DFT results

* SiO₂ (Ibam, #72), substitutional Bi on the Si site (BiSi) (site 1 of 2), 1/12 substitution: hybrid DFT (HSE06) unit-cell parameter a 5.079 Å, cell parameter along the b axis 11.08 Å, cell length c 8.995 Å, average distance from the dopant site to its 4 nearest neighbors 2.077 Å, relative change in volume per atom 3.344 %
* Rb₂CaSn₂Se₄ (C2/m, #12), (0 1 0) slab, 6.2-Å-thick slab: hybrid DFT (HSE06) (remark: doubtful: the cell's symmetry or starting geometry may have kept it from a lower structure) calculated bandgap energy 2.32 eV